Calculated properties

With PBEsol, we obtain for a (110) film of Hf3RuZn2 (about 9 Å thick, with Os for the outermost Ru) a theoretical energy band gap of 0.00 eV. Calculations on the (100) surface plane of CdSnWO6 (cadmium tin tungsten oxide) (No. 102) (9.7 Å slab) with r2SCAN yield an ionization energy of 7.84 eV. Calculations on a Cd-on-Pd substitution (Cd_Pd) (next to 7 Ge and 1 Pd) in Pd3Ge4 (palladium germanide) (No. 166) (1 out of 12) with BEEF-vdW (remark: doubtful: it includes the strain energy of another functional's geometry) yield a substitution energy of 1.52 eV. With r2SCAN, we obtain for a neutral vacancy on the Rb sublattice (V_Rb) (16-fold site) in Rb2NiAs2 (rubidium nickel arsenide) (No. 63) (30-atom simulation cell) a net μ_spin per cell of 1 μ_B and a largest local spin magnetic moment μ_spin of 0.301 μ_B. With GFN1-xTB (tight binding), we obtain for ordered Si1.5Ge0.5C3 (No. 8) a volume of 10.4 Å³ per atom. Calculations on a neutral Ni-on-B antisite in Ni2B (Fm-3m) (24-atom cell) with PBEsol yield a density of states within about 0.4 eV of the Fermi energy of 0.569 states/eV per atom. Calculations on the (11-20) surface plane of Hf2ZnC (hafnium zinc carbide) (No. 166) (8.1 Å slab) with r2SCAN+D3(BJ) yield an electron work function of 3.26 eV. Calculations on the (010) surface plane of RuPtO4 (ruthenium platinum oxide) (No. 14) (6.7 Å slab) with LDA yield a theoretical energy band gap of 0.00 eV. Calculations on a sheet of Hf3SnSe8 (P2/m) (1 layer) with HSE06+D3 yield a theoretical energy band gap of 0.64 eV. Calculations on the La-Pt-Au compound La2Pt2Au (No. 127) with vdW-DF2 (remark: doubtful) yield a density of states within about 0.2 eV of the Fermi energy of 0.532 states/eV per atom. Calculations on La5NS4 (No. 166) with PBEsol (remark: without LO-TO splitting) yield a highest-frequency Γ mode without LO–TO splitting of 296 cm^-1. With PET-OMat-S (machine-learned potential), we obtain for the (100) surface plane of Na2CrO4 (sodium chromate) (No. 121) (11.0 Å slab) a surface energy σ of 0.27 J m-2. Calculations on a neutral N-on-P antisite defect (N_P) in In5NP4 (No. 82) (30-atom supercell, elemental reference states) with r2SCAN+rVV10 (remark: doubtful: it includes the strain energy of another functional's geometry) yield a formation enthalpy of 1.29 eV. With vdW-DF, we obtain for a neutral vacancy on the Sb sublattice (V_Sb) (next to 4 Ag and 2 Sn) in AgSn4Sb5 (silver tin antimonide) (No. 139) (50-atom simulation cell) a density of states within about 0.4 eV of the Fermi energy of 0.493 states/eV per atom. Calculations on a Pt-on-Co substitution (Pt_Co) (site 5 of 8) in Co-Ni-Ag compound Co8NiAg (No. 156) (12.5% Pt-doped) with r2SCAN+rVV10 yield a density of states within about 0.4 eV of the Fermi energy of 0.745 states/eV per atom, a spin polarisation in the vicinity of the Fermi level of -62.89 %, a net μ_spin per cell of 13.86 μ_B and a largest local spin magnetic moment μ_spin of 2.075 μ_B. Calculations on a neutral vacancy on the Sr sublattice (V_Sr) in Sr2CaMoN4 (strontium calcium molybdenum nitride) (No. 31) (32-atom simulation cell) with PBEsol yield a net μ_spin per cell of 2 μ_B and a largest local spin magnetic moment μ_spin of 0.242 μ_B. Calculations on the (10-10) surface plane of Mg3ZnAl3Ge2 (magnesium zinc aluminum germanide) (No. 189) (17.5 Å slab) with r2SCAN yield a surface energy σ of 0.79 J m-2. Calculations on the Y-Ir-Rh-Zn compound Y3Ir2RhZn3 (No. 189) with PBEsol yield an E_f of -0.67 eV atom⁻¹. With BEEF-vdW, we obtain for a Ba-on-La substitution (Ba_La) in Mg-La-Pd compound Mg10LaPd2 (No. 69) (1 out of 4) (remark: doubtful: it includes the strain energy of another functional's geometry) a substitution energy of 0.38 eV. With WC, we obtain for Li2PbSnS2Se2 (No. 3) a theoretical energy band gap of 1.51 eV. Calculations on Au5Ag (P4/mmm) with HSE06 yield a density of states within about 0.4 eV of the Fermi energy of 0.243 states/eV per atom. With HSE06, we obtain for a (0001)-cut slab of Ta-Co-Ni compound TaCo2Ni (~12 Å thick, indexed on the ordered crystal's axes) a magnetization M of 0.42 μ_B/atom. Calculations on a neutral vacancy on the Se sublattice (V_Se) in shandite Co3Sn2Se2 (28-atom simulation cell) with r2SCAN yield a mean radial displacement of the defect's first coordination shell (positive outward) of -0.137 angstrom and a displacement d_max of the most displaced host atom of 0.203 angstrom. With PET-MAD-S 1.6 (machine-learned potential), we obtain for NbWMo4 (Cmm2) a volume of 16.2 Å³ per atom. With HSE12, we obtain for the (100) surface of Zr2CoNi (P21/m) (9.8 Å film) an electron work function of 3.87 eV. With PBEsol, we obtain for the (11-20) surface of Pt3Ni (R-3m) (5.4 Å film) a surface energy σ of 2.41 J m-2. With r2SCAN+D3(BJ), we obtain for PtS2 (platinum disulfide) (No. 166) a hole effective mass (harmonic mean over directions) of 0.931 m0. Calculations on a freestanding sheet of Li2HfBr6 (lithium hafnium bromide) (No. 162) (1L) with HSE06+D3 yield an ionization energy of 8.09 eV. Calculations on the (110) surface plane of Sc-Ni-Sn compound ScNiSn (No. 216) (10.8 Å slab) with r2SCAN yield an average distance from each atom to its closest neighbor of 2.560 angstrom, a film thickness (nucleus to nucleus) of 8.638 angstrom and a minimum interatomic distance of 2.504 angstrom. Calculations on InGa2Sb3 (indium gallium antimonide) (No. 36) with HISS yield an electron effective mass m* of 0.04 m0. Calculations on ordered Sn0.5Ge0.1875Si0.3125 (No. 6) with HSE06 yield a density of states within about 0.4 eV of the Fermi energy of 0.052 states/eV per atom. Calculations on a neutral vacancy on the Au sublattice (V_Au) in Au-In compound AuIn (No. 11) (supercell of 24 atoms, under gold-rich conditions) with SCAN+rVV10 (remark: doubtful: it includes the strain energy of another functional's geometry) yield a formation enthalpy of 1.24 eV.